With r²SCAN + T-matrix and Boltzmann transport, we obtain for Hf on Si's site in 3C-SiC (F-43m) (neutral) (remark: this method missed its lab check) a k$_L$ (300 K, defect conc. 1e17 cm⁻³) of 498 W/mK, a lattice thermal conductivity κ$_L$ (300 K, 1e18 defects/cm³) of 465 W/mK, a phonon contribution to the thermal conductivity at 300 K with 1 × 10¹⁹ defects per cm³ of 361 W/mK and a κ$_{ph}$ (T = 300 K, N$_{def}$ = 1 × 10²⁰ cm⁻³) of 170 W/mK.